{"formula": "monoclinic Cs3Ge2S4", "sg": "C2/c", "xc": "r²SCAN+rVV10", "Ge 4s partial density of states at the Fermi level per eV per Ge atom": 0.33, "Ge 4p partial density of states at the Fermi level per eV per Ge atom": 0.35, "S 3p partial density of states at the Fermi level per eV per S atom": 0.48}
{"formula": "orthorhombic AgAu5 intermetallic", "sg": "Cmmm", "xc": "r2SCAN", "Ag 4d partial density of states at the Fermi level per eV per Ag atom": 0.043, "Au 5d partial density of states at the Fermi level per eV per Au atom": 0.081}
{"formula": "tetragonal Ti4GaAl5 intermetallic", "sg": "P4/m", "xc": "r2SCAN", "Ti 3d partial density of states at the Fermi level per eV per Ti atom": 1.04, "Ga 4s partial density of states at the Fermi level per eV per Ga atom": 0.033, "Ga 4p partial density of states at the Fermi level per eV per Ga atom": 0.22, "Al 3p partial density of states at the Fermi level per eV per Al atom": 0.16}
{"formula": "orthorhombic Ba2Pd5Sn3 intermetallic", "sg": "Ibam", "xc": "r2SCAN", "Ba 5d partial density of states at the Fermi level per eV per Ba atom": 0.47, "Pd 4d partial density of states at the Fermi level per eV per Pd atom": 0.23, "Sn 5s partial density of states at the Fermi level per eV per Sn atom": 0.040, "Sn 5p partial density of states at the Fermi level per eV per Sn atom": 0.72}
{"formula": "orthorhombic Sc6AgGa5 intermetallic", "sg": "Cmmm", "xc": "r2SCAN", "Sc 3d partial density of states at the Fermi level per eV per Sc atom": 0.79, "Ag 4d partial density of states at the Fermi level per eV per Ag atom": 0.11, "Ga 4s partial density of states at the Fermi level per eV per Ga atom": 0.024, "Ga 4p partial density of states at the Fermi level per eV per Ga atom": 0.18}
{"formula": "monoclinic Sr8PtAgAu2 intermetallic", "sg": "P2/m", "xc": "r2SCAN", "Sr 4d partial density of states at the Fermi level per eV per Sr atom": 0.46, "Pt 5d partial density of states at the Fermi level per eV per Pt atom": 0.047, "Ag 4d partial density of states at the Fermi level per eV per Ag atom": 0.011, "Au 5d partial density of states at the Fermi level per eV per Au atom": 0.018}
{"formula": "CoPt", "sg": "C2/m", "xc": "r2SCAN", "Co 3d partial density of states at the Fermi level per eV per Co atom": 0.94, "Pt 5d partial density of states at the Fermi level per eV per Pt atom": 0.35}
{"formula": "monoclinic lanthanum rhodium phosphide (La3Rh7P4)", "sg": "C2/m", "xc": "r2SCAN", "La 5d partial density of states at the Fermi level per eV per La atom": 0.42, "La 4f partial density of states at the Fermi level per eV per La atom": 0.088, "Rh 4d partial density of states at the Fermi level per eV per Rh atom": 0.72, "P 3p partial density of states at the Fermi level per eV per P atom": 0.43}
{"formula": "Zr2Ru", "sg": "Cmcm", "xc": "r2SCAN", "Zr 4d partial density of states at the Fermi level per eV per Zr atom": 0.72, "Ru 4d partial density of states at the Fermi level per eV per Ru atom": 0.26}
{"formula": "tetragonal lanthanum silver silicide (LaAg2Si2)", "sg": "I4/mmm", "xc": "r2SCAN", "La 5d partial density of states at the Fermi level per eV per La atom": 0.39, "La 4f partial density of states at the Fermi level per eV per La atom": 0.076, "Ag 4d partial density of states at the Fermi level per eV per Ag atom": 0.053, "Si 3p partial density of states at the Fermi level per eV per Si atom": 0.26}
{"formula": "Ni2AuSn2Sb2", "sg": "R-3m", "xc": "r2SCAN", "Ni 3d partial density of states at the Fermi level per eV per Ni atom": 0.50, "Au 5d partial density of states at the Fermi level per eV per Au atom": 0.12, "Sn 5s partial density of states at the Fermi level per eV per Sn atom": 0.12, "Sn 5p partial density of states at the Fermi level per eV per Sn atom": 0.35, "Sb 5s partial density of states at the Fermi level per eV per Sb atom": 0.11, "Sb 5p partial density of states at the Fermi level per eV per Sb atom": 0.32}
{"formula": "monoclinic ZrNbNi intermetallic", "sg": "P21/m", "xc": "r2SCAN", "Zr 4d partial density of states at the Fermi level per eV per Zr atom": 0.59, "Nb 4d partial density of states at the Fermi level per eV per Nb atom": 0.52, "Ni 3d partial density of states at the Fermi level per eV per Ni atom": 0.31}
{"formula": "monoclinic magnesium platinum germanide (Mg2Pt2Ge)", "sg": "C2/c", "xc": "r2SCAN", "Pt 5d partial density of states at the Fermi level per eV per Pt atom": 0.22, "Ge 4s partial density of states at the Fermi level per eV per Ge atom": 0.064, "Ge 4p partial density of states at the Fermi level per eV per Ge atom": 0.52}
{"formula": "tetragonal HfPt9Al2 intermetallic", "sg": "P4/mmm", "xc": "r2SCAN", "Hf 5d partial density of states at the Fermi level per eV per Hf atom": 0.11, "Pt 5d partial density of states at the Fermi level per eV per Pt atom": 0.64, "Al 3p partial density of states at the Fermi level per eV per Al atom": 0.059}
{"formula": "trigonal Sb2SeY3", "sg": "P-3m1", "xc": "r²SCAN+rVV10", "Y 4d partial density of states at the Fermi level per eV per Y atom": 0.44, "Sb 5s partial density of states at the Fermi level per eV per Sb atom": 0.003, "Sb 5p partial density of states at the Fermi level per eV per Sb atom": 0.087, "Se 4p partial density of states at the Fermi level per eV per Se atom": 0.051}
{"formula": "orthorhombic calcium scandium oxide (Ca2ScO3)", "sg": "Immm", "xc": "r2SCAN", "Ca 3d partial density of states at the Fermi level per eV per Ca atom": 0.27, "Sc 3d partial density of states at the Fermi level per eV per Sc atom": 0.98, "O 2p partial density of states at the Fermi level per eV per O atom": 0.038}
{"formula": "hexagonal Al3CuHf3IrRh", "sg": "P-6", "xc": "r2SCAN", "Hf 5d partial density of states at the Fermi level per eV per Hf atom": 0.27, "Rh 4d partial density of states at the Fermi level per eV per Rh atom": 0.28, "Ir 5d partial density of states at the Fermi level per eV per Ir atom": 0.34, "Cu 3d partial density of states at the Fermi level per eV per Cu atom": 0.042, "Al 3p partial density of states at the Fermi level per eV per Al atom": 0.11}
{"formula": "orthorhombic Y6NiRu5 intermetallic", "sg": "Immm", "xc": "r2SCAN", "Y 4d partial density of states at the Fermi level per eV per Y atom": 0.38, "Ni 3d partial density of states at the Fermi level per eV per Ni atom": 0.38, "Ru 4d partial density of states at the Fermi level per eV per Ru atom": 0.47}
{"formula": "orthorhombic Mn3FeRh4 intermetallic", "sg": "Pmmm", "xc": "r2SCAN", "Mn 3d partial density of states at the Fermi level per eV per Mn atom": 0.27, "Fe 3d partial density of states at the Fermi level per eV per Fe atom": 0.12, "Rh 4d partial density of states at the Fermi level per eV per Rh atom": 0.39}
{"formula": "cubic Fe6Sn23 intermetallic", "sg": "Fm-3m", "xc": "r2SCAN", "Fe 3d partial density of states at the Fermi level per eV per Fe atom": 1.02, "Sn 5s partial density of states at the Fermi level per eV per Sn atom": 0.074, "Sn 5p partial density of states at the Fermi level per eV per Sn atom": 0.32}
{"formula": "orthorhombic AgGe2P4Si", "sg": "Fmm2", "xc": "r2SCAN", "Ag 4d partial density of states at the Fermi level per eV per Ag atom": 0.033, "Ge 4s partial density of states at the Fermi level per eV per Ge atom": 0.11, "Ge 4p partial density of states at the Fermi level per eV per Ge atom": 0.14, "Si 3p partial density of states at the Fermi level per eV per Si atom": 0.041, "P 3p partial density of states at the Fermi level per eV per P atom": 0.13}
{"formula": "monoclinic palladium gallium antimonide (Pd8GaSb2)", "sg": "C2/m", "xc": "r2SCAN", "Pd 4d partial density of states at the Fermi level per eV per Pd atom": 0.25, "Ga 4s partial density of states at the Fermi level per eV per Ga atom": 0.059, "Ga 4p partial density of states at the Fermi level per eV per Ga atom": 0.35, "Sb 5s partial density of states at the Fermi level per eV per Sb atom": 0.060, "Sb 5p partial density of states at the Fermi level per eV per Sb atom": 0.44}
{"formula": "Yb2MnS4", "sg": "Fd-3m", "xc": "r2SCAN", "Yb 5d partial density of states at the Fermi level per eV per Yb atom": 0.033, "Yb 4f partial density of states at the Fermi level per eV per Yb atom": 1.93, "Mn 3d partial density of states at the Fermi level per eV per Mn atom": 0.17, "S 3p partial density of states at the Fermi level per eV per S atom": 0.24}
{"formula": "CaMg15In4", "sg": "P4/mmm", "xc": "r2SCAN", "Ca 3d partial density of states at the Fermi level per eV per Ca atom": 0.91, "In 5s partial density of states at the Fermi level per eV per In atom": 0.059, "In 5p partial density of states at the Fermi level per eV per In atom": 0.71}
{"formula": "W3O7F", "sg": "Cmmm", "xc": "r²SCAN+U", "W 5d partial density of states at the Fermi level per eV per W atom": 0.26, "O 2p partial density of states at the Fermi level per eV per O atom": 0.051, "F 2p partial density of states at the Fermi level per eV per F atom": 0.007}
{"formula": "monoclinic Pt4CuSn intermetallic", "sg": "C2/m", "xc": "r2SCAN", "Pt 5d partial density of states at the Fermi level per eV per Pt atom": 0.38, "Cu 3d partial density of states at the Fermi level per eV per Cu atom": 0.20, "Sn 5s partial density of states at the Fermi level per eV per Sn atom": 0.079, "Sn 5p partial density of states at the Fermi level per eV per Sn atom": 0.22}
{"formula": "Ca2Rh3PtSi4", "sg": "P-4m2", "xc": "r2SCAN", "Ca 3d partial density of states at the Fermi level per eV per Ca atom": 0.45, "Rh 4d partial density of states at the Fermi level per eV per Rh atom": 0.56, "Pt 5d partial density of states at the Fermi level per eV per Pt atom": 0.24, "Si 3p partial density of states at the Fermi level per eV per Si atom": 0.52}
{"formula": "tetragonal Sr2ScPt4Sn3 intermetallic", "sg": "P-4m2", "xc": "r2SCAN", "Sr 4d partial density of states at the Fermi level per eV per Sr atom": 0.43, "Sc 3d partial density of states at the Fermi level per eV per Sc atom": 0.71, "Pt 5d partial density of states at the Fermi level per eV per Pt atom": 0.27, "Sn 5s partial density of states at the Fermi level per eV per Sn atom": 0.038, "Sn 5p partial density of states at the Fermi level per eV per Sn atom": 0.53}
{"formula": "monoclinic N5O2Zr5", "sg": "Cm", "xc": "r2SCAN", "Zr 4d partial density of states at the Fermi level per eV per Zr atom": 0.16, "O 2p partial density of states at the Fermi level per eV per O atom": 0.016, "N 2p partial density of states at the Fermi level per eV per N atom": 0.040}
{"formula": "VCuSn2", "sg": "P4/nmm", "xc": "r2SCAN", "V 3d partial density of states at the Fermi level per eV per V atom": 1.05, "Cu 3d partial density of states at the Fermi level per eV per Cu atom": 0.086, "Sn 5s partial density of states at the Fermi level per eV per Sn atom": 0.053, "Sn 5p partial density of states at the Fermi level per eV per Sn atom": 0.25}
{"formula": "Y3CuIn3Ge2", "sg": "P-62m", "xc": "r2SCAN", "Y 4d partial density of states at the Fermi level per eV per Y atom": 0.67, "Cu 3d partial density of states at the Fermi level per eV per Cu atom": 0.14, "In 5s partial density of states at the Fermi level per eV per In atom": 0.059, "In 5p partial density of states at the Fermi level per eV per In atom": 0.21, "Ge 4s partial density of states at the Fermi level per eV per Ge atom": 0.022, "Ge 4p partial density of states at the Fermi level per eV per Ge atom": 0.26}
{"formula": "tetragonal LuAu4 intermetallic", "sg": "I4/m", "xc": "r2SCAN", "Lu 5d partial density of states at the Fermi level per eV per Lu atom": 0.53, "Lu 4f partial density of states at the Fermi level per eV per Lu atom": 0.001, "Au 5d partial density of states at the Fermi level per eV per Au atom": 0.050}